Computed values

[r2SCAN] LiFe2N2 (P-4m2): calculated density = 4.89 g cm⁻³, cohesive energy (E_coh) = 4.19 eV atom⁻¹
[HSE06] Li3SrCuTe3 (R3m): theoretical minimum direct band gap = 2.60 eV
[r2SCAN] BaNi2C2 (Cmmm): total magnetic moment per atom = 0.00 μ_B/atom
[G₀W₀@r²SCAN] AlMoO4F (C2/c): theoretical difference between the direct and fundamental G0W0 band gaps without excitonic effects = 0.12 eV
[r²SCAN+rVV10] YAsF6 (R3), NSP calculation: E_form = -3.18 eV atom⁻¹
[r2SCAN] Y5Ge (Pnma): largest local moment = 0.37 μ_B, Js = 0.17 T, absolute DOS spin polarization at EF = 4 %
[HSE06] maghrebite (MgAl2(AsO4)2(OH)2·8H2O): theoretical minimum direct band gap = 6.39 eV
[r2SCAN] CoMnFeCrN4 (I-4): largest local moment = 3.22 μ_B, Js = 0.27 T, absolute DOS spin polarization at EF = 100 %, min(E_non-FM) − EFM = -291 meV per magnetic atom
[LAK] Zn3Si5P6 (R3): calculated density = 3.15 g cm⁻³, signed distance to the hull of all other phases (positive above) = 3 meV atom⁻¹
[G₀W₀@r²SCAN, before the exciton] MgSiF6 (R-3): one-shot GW bandgap before subtracting the exciton binding energy = 13.75 eV
[r²SCAN+U] CuVF3 (P4mm): volume = 14.0 Å³ per atom
[r2SCAN] Na2Se2O7 (C2/c), (11-2) facet: specific surface energy = 0.28 J/m2
[a learned potential, on a structure that the potential relaxed and DFT didn't] MgB6C2 (R3m): V_MLIP (MLIP-relaxed geometry, not DFT-relaxed) = 7.99 Å³ per atom, E_f (MLIP energy and geometry, not DFT-relaxed) = -0.002 eV atom⁻¹, MLIP energy above competing phases (MLIP-relaxed structure, no DFT relaxation) = 213 meV atom⁻¹
[r²SCAN+rVV10] YCr2As3 (Cmcm): largest local moment = 2.83 μ_B, Js = 0.03 T, absolute DOS spin polarization at EF = 66 %, min(E_non-FM) − EFM = -118 meV per magnetic atom
[r²SCAN+rVV10] KNbMoO6 (Cc): E_form = -2.52 eV atom⁻¹
[rev-vdW-DF2] S (P21): calculated density = 1.94 g cm⁻³; vs lab value: density = 2.002 g/cm³ (β, from unit cell)
[PBEsol] Co4Pd6Pt4Be (I4/mmm): bulk elastic modulus = 228 GPa
[a learned potential, Reuss's bound at 300 K, on a structure that the potential relaxed and DFT didn't] BeAl2O4 (Pnma): MLFF Reuss bound on the bulk modulus at T = 300 K = 232.4 GPa; vs lab value: bulk modulus = 242 GPa
[r²SCAN+rVV10] CNCl (Pmmn), (130) facet: specific surface energy = 0.11 J/m2
[PBEsol] Sc3Zr3IrSb2 (P-62m): calculated density = 7.23 g cm⁻³, signed distance to the hull of all other phases (positive above) = 43 meV atom⁻¹, DOS at the Fermi level = 1.41 per eV per atom
[r2SCAN] Al2WN4 (Cc): calculated density = 5.36 g cm⁻³, signed distance to the hull of all other phases (positive above) = 117 meV atom⁻¹, cohesive energy (E_coh) = 5.92 eV atom⁻¹
[r²SCAN+rVV10] Al5Sb4P (I-4): E_form = -0.32 eV atom⁻¹
[r²SCAN+rVV10] Cs3Cd2VS6 (C2/c), (131) facet: specific surface energy = 0.26 J/m2
[r²SCAN+rVV10] Al3PS6 (P31m): theoretical minimum direct band gap = 3.20 eV